substitutional Sb on Si site 1 (3 Ti, 2 Ge and 1 Si neighbors) in plane 1 of the amorphous Ti0.62(Si,Ge)0.38/Si0.5Ge0.5 interface (sample 3) by r2SCAN => volume change on adding the dopant 6.94 Å^3, residual energy after dopant removal 0.00040 eV, absolute residual volume change after dopant removal 0.069 Å^3
Ga for Ge in plane 5 (site 5, with 3 Ge and 1 Si as neighbours) at a contact of amorphous Ti0.50(Si,Ge)0.50 on Si0.5Ge0.5, wide sample 3 by r2SCAN => volume change on adding the dopant -0.792 Å^3, residual energy after dopant removal 0.00020 eV, absolute residual volume change after dopant removal 0.28 Å^3
P_Si in the film at the a-Ti0.50(Si,Ge)0.50/Si0.5Ge0.5 interface (sample 6, site 9, neighbors: 4 Ti, 1 Ge, 1 Si) by r2SCAN => volume change on adding the dopant -0.642 Å^3, residual energy after dopant removal 0.00092 eV, absolute residual volume change after dopant removal 0.14 Å^3
Al_Si at the a-Ti0.50Si0.50/Si contact (plane 5, site 3, 4 Si neighbours, wide sample 3) by r2SCAN => volume change on adding the dopant 3.29 Å^3, residual energy after dopant removal 0.00017 eV, absolute residual volume change after dopant removal 0.28 Å^3